DFT results

Formula & Case & Method & Remark & Result \\
\hline
amorphous oxide with a metal composition of In:Ga:Zn = 1:3:2 & O vacancy with one H 2.4 Å away (charge 0; as H on metal; the missing O was bonded to 2 In, 1 Ga and 1 Zn; the metals nearest to the vacant site are In at 2.0 Å, In at 2.1 Å, Ga at 2.2 Å, Zn at 2.5 Å and Zn at 3.6 Å) & LAK on r2SCAN geometries & not checked against measurements; a learned potential made the glass; this form is never the stable one in HSE06 & In, Ga and H hyperfine-induced ESR width (SD of the full spectrum about its centre) 481.5 mT; overall ESR hyperfine broadening from In, Ga and H nuclei (standard deviation σ, single dominant nucleus excluded) 66.4 mT; participation ratio (PR) of the spin density as a fraction of a roughly 170-atom cell 0.037 \\
amorphous Ga-Zn oxide (Ga:Zn = 5:1) & interstitial H (charge 0; with a neutral H atom or a hole on O) & DFT-r2SCAN & not checked against measurements; a learned potential made the glass; such forms are almost never the stable ones & standard deviation of the full EPR spectrum due to In, Ga and H hyperfine coupling, averaged over 6 sites 21.1 mT; minimum standard deviation of the full EPR spectrum due to In, Ga and H hyperfine coupling among 6 sites 19.6 mT; standard deviation σ of the entire electron paramagnetic resonance spectrum due to indium, gallium and hydrogen hyperfine splittings, largest of 6 sites 22.5 mT; standard deviation (1σ) across 6 sites of the overall rms ESR linewidth from In, Ga and H hyperfine coupling 1.0 mT \\
Ga-Zn-O in the amorphous phase (Ga:Zn at. ratio 2:1) & O vacancy (charge +1; the missing O was bonded to 2 Ga and 1 Zn; nearest metals Ga at 1.9 Å, Zn at 2.2 Å, Ga at 2.7 Å, Ga at 3.1 Å and Ga at 3.3 Å) & HSE06 on r2SCAN geometries & not checked against measurements; a learned potential made the glass; this form is never the stable one in HSE06 & In, Ga and H hyperfine-induced ESR width (SD of the full spectrum about its centre) 119.9 mT; overall ESR hyperfine broadening from In, Ga and H nuclei (standard deviation σ, single dominant nucleus excluded) 1.9 mT; participation ratio (PR) of the spin density as a fraction of a roughly 170-atom cell 0.023 \\